DFT results

Q: What does DFT-PBEsol give for a Co2PtAl3(1 0 1) slab [P4/mmm] (film 10.7 angstroms in thickness)?
A: The WF is 4.08 eV.

Q: What does DFT-HSE06 give for the (11-20) surface of Sr2MgZn [R3m] (7.1 Å film)?
A: The WF is 2.89 eV.

Q: What does DFT-PBEsol give for the (100) surface of LaTiIr2Ga [I-4m2] (4.1 Å film)?
A: The WF is 3.65 eV.

Q: What does DFT-PBEsol give for a Sc5Al3(1 0 0) slab [I4/mmm] (film 4.3 angstroms in thickness)?
A: The WF is 3.20 eV.

Task: estimate the DFT (LDA) result for the (11-20) surface of TaFeB4 [P6/mmm] (9.3 Å film).
Answer: WF 5.16 eV

Task: estimate the DFT-r2SCAN result for a FrCuAs(0 1 0) slab [C2/m] (film 8.3 angstroms in thickness).
Answer: WF 3.81 eV

Task: estimate the DFT-HSE06 result for the (10-10) surface of V2FePt6 [P-62m] (6.4 Å film) (remark: not the ground state).
Answer: WF 4.89 eV

Task: estimate the HSE12s result for the (110) surface of CoPd3 [P4/mmm] (5.7 Å film).
Answer: WF 4.75 eV

Task: estimate the DFT-r2SCAN result for an AuCu(1 1 0) slab [Pm-3m] (film 10.8 angstroms in thickness).
Answer: WF 4.89 eV

Q: What does DFT-r2SCAN give for a (100)-oriented film of Ca2Au2Zn (approximately 11 Å thick, indexed in the ordered unit cell, with Ba on the outermost Ca sites)?
A: The WF is 2.17 eV.

Q: What does HISS give for an Y2ScCu3(1 0 1) slab [P4/mmm] (film 12.7 angstroms in thickness)?
A: The WF is 3.30 eV.

Q: What does r²SCAN+SOC give for a Ti2W(0 1 0) slab [P2_1/m] (film 6.7 angstroms in thickness)?
A: The WF is 4.55 eV.